{"formula": "the second transition state in the aqueous cleavage of the Si-O bond of Si(OH)2F-OSiH3 (a cluster model of SiO2) by HF2⁻", "case": "3 further explicit waters, etchant at 1 mol/L, associative path; at this point: Si-O breaks and H transfer", "xc": "ωB97M-V/SMD//B3LYP-D4", "Wiberg bond index of the Si–O bond to the leaving group": 0.26, "central Si atomic charge (IAO) [e]": 1.98, "IAO-derived partial atomic charge on the O being displaced [e]": -0.88}
{"formula": "the intermediate in the aqueous cleavage of the Si-O bond of Si(OH)3-OB(OH)3⁻ (a cluster model of borosilicate glass) by acid hydrolysis with H3O⁺", "case": "3 further explicit waters, etchant at 1 mol/L, associative path; at this point: adduct", "xc": "ωB97M-V/SMD//B3LYP-D4", "Wiberg bond index of the Si–O bond to the leaving group": 0.44, "central Si atomic charge (IAO) [e]": 1.89, "IAO-derived partial atomic charge on the O being displaced [e]": -0.73}
{"formula": "the second intermediate in the aqueous cleavage of the Si-O bond of SiF3-OSi(NH2)3 (a cluster model of silicon oxynitride) by OH⁻", "case": "3 further explicit waters, etchant at 1 mol/L, associative path; at this point: adduct", "xc": "ωB97M-V/SMD//B3LYP-D4", "Wiberg bond index of the Si–O bond to the leaving group": 0.69, "central Si atomic charge (IAO) [e]": 1.99, "IAO-derived partial atomic charge on the O being displaced [e]": -1.02}
{"formula": "intermediate in the aqueous cleavage of the Si-O bond of Si(OSi(OH)3)2(OH)-OSi(OH)3 (a cluster model of SiO2) by HF", "case": "3 further explicit waters, etchant at 1 mol/L, associative path; at this point: adduct", "xc": "ωB97M-V/SMD//B3LYP-D4", "Wiberg bond index of the Si–O bond to the leaving group": 0.65, "central Si atomic charge (IAO) [e]": 1.92, "IAO-derived partial atomic charge on the O being displaced [e]": -1.02, "bond order (Wiberg) of the new Si–F linkage": 0.41}
{"formula": "the fourth transition state in the aqueous cleavage of the Si-O bond of Si(NH2)(OH)2-OSiH3 (a cluster model of silicon oxynitride) by HF", "case": "3 further explicit waters, etchant at 1 mol/L, associative path; at this point: Si-O breaks", "xc": "ωB97M-V/SMD//B3LYP-D4", "Wiberg bond index of the Si–O bond to the leaving group": 0.21, "central Si atomic charge (IAO) [e]": 1.87, "IAO-derived partial atomic charge on the O being displaced [e]": -0.87}
{"formula": "intermediate in the aqueous cleavage of the Si-O bond of Si(OH)3-OTi(OH)3 (a cluster model of a silicate of Ti) by water", "case": "3 further explicit waters, in pure water, associative path; at this point: adduct", "xc": "ωB97M-V/SMD//B3LYP-D4", "Wiberg bond index of the Si–O bond to the leaving group": 0.52, "central Si atomic charge (IAO) [e]": 1.87, "IAO-derived partial atomic charge on the O being displaced [e]": -0.79}
{"formula": "first intermediate in the aqueous cleavage of the Si-O bond of Si(OH)2F-OSi(OH)3 (a cluster model of SiO2) by HF with acetic acid", "case": "3 further explicit waters, etchant at 1 mol/L, its parts already together, associative path; at this point: adduct", "xc": "ωB97M-V/SMD//B3LYP-D4", "Wiberg bond index of the Si–O bond to the leaving group": 0.66, "central Si atomic charge (IAO) [e]": 1.95, "IAO-derived partial atomic charge on the O being displaced [e]": -1.02}
{"formula": "the first intermediate in the aqueous cleavage of the Si-O bond of Si(OH)3-OSi(OH)3 (a cluster model of SiO2) by acetic acid", "case": "3 further explicit waters, etchant at 1 mol/L, associative path; at this point: adduct", "xc": "ωB97M-V/SMD//B3LYP-D4", "Wiberg bond index of the Si–O bond to the leaving group": 0.65, "central Si atomic charge (IAO) [e]": 1.87, "IAO-derived partial atomic charge on the O being displaced [e]": -1.02}
{"formula": "intermediate in the aqueous cleavage of the Si-O bond of Si(OH)3-OSi(OH)F2 (a cluster model of SiO2) by water", "case": "3 further explicit waters, in pure water, associative path; at this point: adduct", "xc": "ωB97M-V/SMD//B3LYP-D4", "Wiberg bond index of the Si–O bond to the leaving group": 0.51, "central Si atomic charge (IAO) [e]": 1.88, "IAO-derived partial atomic charge on the O being displaced [e]": -1.04}
{"formula": "intermediate in the aqueous cleavage of the Si-O bond of Si(C2H5)(OH)2-OSiH3 (a cluster model of a low-k film or a silane's monolayer) by H3PO4", "case": "3 further explicit waters, etchant at 1 mol/L, associative path; at this point: adduct", "xc": "ωB97M-V/SMD//B3LYP-D4", "Wiberg bond index of the Si–O bond to the leaving group": 0.70, "central Si atomic charge (IAO) [e]": 1.77, "IAO-derived partial atomic charge on the O being displaced [e]": -1.01}
{"formula": "the second transition state in the aqueous cleavage of the Si-O bond of Si(OSiH3)2(NH2)-OSiH3 (a cluster model of silicon oxynitride) by H3PO4", "case": "3 further explicit waters, etchant at 1 mol/L, associative path; at this point: Si-O forms", "xc": "ωB97M-V/SMD//B3LYP-D4", "Wiberg bond index of the Si–O bond to the leaving group": 0.63, "central Si atomic charge (IAO) [e]": 1.84, "IAO-derived partial atomic charge on the O being displaced [e]": -1.01, "Wiberg index for the partially formed Si-O bond": 0.07}
{"formula": "intermediate in the aqueous cleavage of the Si-O bond of Si(CH3)3-OSi(CH3)3 by OH⁻", "case": "3 further explicit waters, etchant at 1 mol/L, associative path; at this point: adduct", "xc": "ωB97M-V/SMD//B3LYP-D4", "Wiberg bond index of the Si–O bond to the leaving group": 0.48, "central Si atomic charge (IAO) [e]": 1.51, "IAO-derived partial atomic charge on the O being displaced [e]": -1.00}
{"formula": "second transition state in the aqueous cleavage of the Si-O bond of Si(OH)3-OSO2OH (a cluster model of SiO2 in sulfuric acid) by H3PO4", "case": "3 further explicit waters, etchant at 1 mol/L, associative path; at this point: Si-O breaks and H transfer", "xc": "ωB97M-V/SMD//B3LYP-D4", "Wiberg bond index of the Si–O bond to the leaving group": 0.40, "central Si atomic charge (IAO) [e]": 1.90, "IAO-derived partial atomic charge on the O being displaced [e]": -0.94}
{"formula": "the first transition state in the aqueous cleavage of the Si-O bond of Si(OSiH3)2(NH2)-OSiH3 (a cluster model of silicon oxynitride) by F⁻", "case": "3 further explicit waters, etchant at 1 mol/L, associative path; at this point: Si-F forms", "xc": "ωB97M-V/SMD//B3LYP-D4", "Wiberg bond index of the Si–O bond to the leaving group": 0.69, "central Si atomic charge (IAO) [e]": 1.86, "IAO-derived partial atomic charge on the O being displaced [e]": -1.01, "Wiberg index for the partially formed Si-F bond": 0.19}
{"formula": "aqueous SiF3-OB(OH)3⁻", "case": "starting species, no attack yet on the dash-marked bond", "xc": "ωB97M-V/SMD//B3LYP-D4", "remark": "continuum solvation is poor at so high a charge", "Wiberg bond index of the Si–O bond to the leaving group": 0.88, "central Si atomic charge (IAO) [e]": 2.11, "IAO-derived partial atomic charge on the O being displaced [e]": -0.95, "highest occupied molecular orbital (HOMO) energy [eV]": -10.279, "orbital energy of the possibly diffuse LUMO [eV]": 0.675}
{"formula": "the first transition state in the aqueous cleavage of the Si-O bond of Si(OH)3-OH by HF2⁻", "case": "3 further explicit waters, etchant at 1 mol/L, associative path; at this point: Si-F forms and H transfer", "xc": "ωB97M-V/SMD//B3LYP-D4", "Wiberg bond index of the Si–O bond to the leaving group": 0.71, "central Si atomic charge (IAO) [e]": 1.91, "IAO-derived partial atomic charge on the O being displaced [e]": -0.91, "Wiberg index for the partially formed Si-F bond": 0.23}
{"formula": "intermediate in the aqueous cleavage of the Si-O bond of Si(OSiH3)(OH)2-OSiH3 (a cluster model of SiO2) by water (helped by ethylenediamine)", "case": "3 further explicit waters, etchant at 1 mol/L, associative path; at this point: adduct", "xc": "ωB97M-V/SMD//B3LYP-D4", "Wiberg bond index of the Si–O bond to the leaving group": 0.50, "central Si atomic charge (IAO) [e]": 1.84, "IAO-derived partial atomic charge on the O being displaced [e]": -1.02}
{"formula": "the first intermediate in the aqueous cleavage of the Si-O bond of Si(OH)3-OPO(OH)2 (a cluster model of phosphosilicate glass) by HF with H3O⁺", "case": "3 further explicit waters, etchant at 1 mol/L, its parts already together, associative path; at this point: adduct", "xc": "ωB97M-V/SMD//B3LYP-D4", "Wiberg bond index of the Si–O bond to the leaving group": 0.50, "central Si atomic charge (IAO) [e]": 1.96, "IAO-derived partial atomic charge on the O being displaced [e]": -0.97, "bond order (Wiberg) of the new Si–F linkage": 0.52}
{"formula": "the second intermediate in the aqueous cleavage of the Si-O bond of Si(OH)2F-OSi(OH)3 (a cluster model of SiO2) by water (helped by F⁻)", "case": "3 further explicit waters, etchant at 1 mol/L, associative path; at this point: adduct", "xc": "ωB97M-V/SMD//B3LYP-D4", "Wiberg bond index of the Si–O bond to the leaving group": 0.66, "central Si atomic charge (IAO) [e]": 1.91, "IAO-derived partial atomic charge on the O being displaced [e]": -1.03}
{"formula": "second intermediate in the aqueous cleavage of the Si-O bond of Si(C3H7)(OH)2-OSiH3 (a cluster model of a low-k film or a silane's monolayer) by HF with H3O⁺", "case": "3 further explicit waters, etchant at 1 mol/L, its parts already together, associative path; at this point: adduct", "xc": "ωB97M-V/SMD//B3LYP-D4", "Wiberg bond index of the Si–O bond to the leaving group": 0.28, "central Si atomic charge (IAO) [e]": 1.82, "IAO-derived partial atomic charge on the O being displaced [e]": -0.83, "bond order (Wiberg) of the new Si–F linkage": 0.54}
{"formula": "second transition state in the aqueous cleavage of the Si-O bond of Si(OH)3-OPO(OH)2 (a cluster model of phosphosilicate glass) by H3PO4", "case": "3 further explicit waters, etchant at 1 mol/L, associative path; at this point: Si-O breaks", "xc": "ωB97M-V/SMD//B3LYP-D4", "Wiberg bond index of the Si–O bond to the leaving group": 0.28, "central Si atomic charge (IAO) [e]": 1.90, "IAO-derived partial atomic charge on the O being displaced [e]": -0.98}
{"formula": "the intermediate in the aqueous cleavage of the Si-O bond of Si(C3H7)(OH)2-OSiH3 (a cluster model of a low-k film or a silane's monolayer) by HF2⁻", "case": "3 further explicit waters, etchant at 1 mol/L, associative path; at this point: adduct", "xc": "ωB97M-V/SMD//B3LYP-D4", "Wiberg bond index of the Si–O bond to the leaving group": 0.69, "central Si atomic charge (IAO) [e]": 1.81, "IAO-derived partial atomic charge on the O being displaced [e]": -1.01, "bond order (Wiberg) of the new Si–F linkage": 0.46}
{"formula": "the second intermediate in the aqueous cleavage of the Si-O bond of Si(CH2Cl)(OH)2-OSiH3 (a cluster model of a low-k film or a silane's monolayer) by water", "case": "3 further explicit waters, in pure water, associative path; at this point: adduct", "xc": "ωB97M-V/SMD//B3LYP-D4", "Wiberg bond index of the Si–O bond to the leaving group": 0.35, "central Si atomic charge (IAO) [e]": 1.78, "IAO-derived partial atomic charge on the O being displaced [e]": -0.84}
{"formula": "intermediate species in Si–O bond rupture via F⁻ attack on Si(OSiH3)(OH)F-OSiH3 (a molecular model of SiO2) in aqueous medium", "case": "3 further explicit waters, etchant at 1 mol/L, associative path; at this point: adduct", "xc": "ωB97M-V/SMD//B3LYP-D4", "Wiberg bond index of the Si–O bond to the leaving group": 0.65, "central Si atomic charge (IAO) [e]": 1.94, "IAO-derived partial atomic charge on the O being displaced [e]": -1.00}
{"formula": "second transition state in the aqueous cleavage of the Si-O bond of Si(OH)-O at a corner of the prism Si6O9, on the edge between its two triangles, whose other corners bear H (a cluster model of SiO2) by OH⁻", "case": "3 further explicit waters, etchant at 1 mol/L, associative path; at this point: Si-O breaks", "xc": "ωB97M-V/SMD//B3LYP-D4", "Wiberg bond index of the Si–O bond to the leaving group": 0.22, "central Si atomic charge (IAO) [e]": 1.89, "IAO-derived partial atomic charge on the O being displaced [e]": -1.05}
{"formula": "first intermediate in the aqueous cleavage of the Si-O bond of Si(OH)2F-OSiH3 (a cluster model of SiO2) by acetic acid", "case": "3 further explicit waters, etchant at 1 mol/L, associative path; at this point: adduct", "xc": "ωB97M-V/SMD//B3LYP-D4", "Wiberg bond index of the Si–O bond to the leaving group": 0.68, "central Si atomic charge (IAO) [e]": 1.91, "IAO-derived partial atomic charge on the O being displaced [e]": -1.02}
{"formula": "first transition state in the aqueous cleavage of the Si-O bond of Si(CH2SiH3)(OH)2-OSiH3 (a cluster model of a low-k film or a silane's monolayer) by water", "case": "3 further explicit waters, in pure water, associative path; at this point: Si-O forms and 2 H transfers", "xc": "ωB97M-V/SMD//B3LYP-D4", "Wiberg bond index of the Si–O bond to the leaving group": 0.54, "central Si atomic charge (IAO) [e]": 1.76, "IAO-derived partial atomic charge on the O being displaced [e]": -1.04, "Wiberg index for the partially formed Si-O bond": 0.49}
{"formula": "second transition state in the aqueous cleavage of the Si-O bond of SiF-O at a corner of the cube Si8O12, whose other corners bear H (a cluster model of SiO2) by water", "case": "3 further explicit waters, in pure water, associative path; at this point: H transfer", "xc": "ωB97M-V/SMD//B3LYP-D4", "Wiberg bond index of the Si–O bond to the leaving group": 0.70, "central Si atomic charge (IAO) [e]": 1.90, "IAO-derived partial atomic charge on the O being displaced [e]": -1.01}
{"formula": "intermediate in the aqueous cleavage of the Si-O bond of Si(OH)-O at a bridgehead of the cage Si(OSiH2O)3SiH (a cluster model of SiO2) by HF with H3O⁺", "case": "3 further explicit waters, etchant at 1 mol/L, its parts already together, associative path; at this point: adduct", "xc": "ωB97M-V/SMD//B3LYP-D4", "Wiberg bond index of the Si–O bond to the leaving group": 0.48, "central Si atomic charge (IAO) [e]": 1.91, "IAO-derived partial atomic charge on the O being displaced [e]": -0.99, "bond order (Wiberg) of the new Si–F linkage": 0.51}
{"formula": "intermediate in the aqueous cleavage of the Si-O bond of C8H24O4Si4 (SMILES C[Si]1(C)O[Si](C)(C)O[Si:1](C)(C)[O:2][Si](C)(C)O1, between its mapped atoms) by acid hydrolysis with H3O⁺", "case": "3 further explicit waters, etchant at 1 mol/L, associative path; at this point: adduct", "xc": "ωB97M-V/SMD//B3LYP-D4", "Wiberg bond index of the Si–O bond to the leaving group": 0.37, "central Si atomic charge (IAO) [e]": 1.63, "IAO-derived partial atomic charge on the O being displaced [e]": -0.83}
{"formula": "second transition state in the aqueous cleavage of the Si-O bond of Si(OH)3-OSiH3 (a cluster model of SiO2) by HF2⁻ with NH4⁺", "case": "3 further explicit waters, etchant at 1 mol/L, its parts already together, associative path; at this point: H transfer", "xc": "ωB97M-V/SMD//B3LYP-D4", "Wiberg bond index of the Si–O bond to the leaving group": 0.42, "central Si atomic charge (IAO) [e]": 1.91, "IAO-derived partial atomic charge on the O being displaced [e]": -0.93}
{"formula": "intermediate in the aqueous cleavage of the Si-O bond of Si(OH)3-OSi(OH)3 (a cluster model of SiO2) by water", "case": "1 further explicit water, in pure water, associative path; at this point: adduct", "xc": "ωB97M-V/SMD//B3LYP-D4", "Wiberg bond index of the Si–O bond to the leaving group": 0.65, "central Si atomic charge (IAO) [e]": 1.89, "IAO-derived partial atomic charge on the O being displaced [e]": -1.03}